According to DFT-r2SCAN, the Σ13 (31-40) twin boundary in WC-type WC has a minimum C-C internuclear distance of 2.56 Å, a min. C-W interatomic distance, d_min of 2.02 Å and a minimum W-W internuclear distance of 2.81 Å.